1. a-InGaZnO4 cooled at a rate of 270 × 10¹² K/s, O atom (bonded to 3 In; 3.35 Å from the defect) at interstitial H (charge -1; as H on metal; nearest metals In at 1.7 Å, Zn at 3.0 Å, Ga at 3.2 Å, Zn at 3.4 Å and Zn at 3.5 Å): HSE06 on r²SCAN geometries (remark: such values missed their lab check; a learned potential made the glass; usually not the lowest form at this charge) ¹⁷O quadrupole coupling C_Q (eQV_zz/h) 5.58 MHz
2. amorphous oxide with a metal composition of In:Ga:Zn = 2:1:1, O atom (neighbours Ga at 1.94 Å (which has 5 O), Zn at 1.98 Å (4 O), In at 2.29 Å (5 O), In at 2.33 Å (5 O); 2.51 Å from the defect) at an O vacancy holding one H (charge +1; as H on metal; the missing O was bonded to 1 In, 1 Ga and 1 Zn; nearest metals Ga at 1.7 Å, Zn at 2.1 Å, In at 2.1 Å, In at 3.6 Å and In at 3.8 Å): HSE06 on r²SCAN geometries (remark: such values missed their lab check; a learned potential made the glass) ¹⁷O quadrupole coupling C_Q (eQV_zz/h) -3.29 MHz, EFG asymmetry parameter η 0.60
3. amorphous oxide with a metal composition of In:Ga:Zn = 4:1:1, O atom (bonded to 1 In, 1 Ga and 1 Zn; 3.30 Å from the defect) at interstitial H (charge +1; as a hydroxyl; nearest metals In at 2.7 Å, Ga at 2.7 Å, In at 2.7 Å, In at 2.8 Å and In at 2.9 Å): LAK on r²SCAN geometries (remark: such values missed their lab check; a learned potential made the glass) ¹⁷O quadrupole coupling C_Q (eQV_zz/h) 5.04 MHz
4. amorphous oxide with a metal composition of In:Ga:Zn = 1:1:2, O atom (bonded to 2 In and 2 Zn; 2.73 Å from the defect) at an O vacancy holding two H (charge +2; as one H on metal and a hydroxyl; the missing O was bonded to 1 In, 1 Ga and 2 Zn; nearest metals In at 2.0 Å, Zn at 2.2 Å, Zn at 2.4 Å, Ga at 2.6 Å and Zn at 3.5 Å): LAK on r²SCAN geometries (remark: such values missed their lab check; a learned potential made the glass; includes a lasting rearrangement of the glass) ¹⁷O quadrupole coupling C_Q (eQV_zz/h) -1.61 MHz
5. amorphous oxide with a metal composition of In:Ga:Zn = 2:2:1, O atom (bonded to 1 In, 1 Ga and 2 Zn; 3.90 Å from the defect) at interstitial H (charge -1; as H on metal; nearest metals Zn at 1.8 Å, In at 1.8 Å, Ga at 2.5 Å, Ga at 3.1 Å and In at 3.2 Å): LAK on r²SCAN geometries (remark: such values missed their lab check; a learned potential made the glass; usually not the lowest form at this charge) ¹⁷O quadrupole coupling C_Q (eQV_zz/h) -2.25 MHz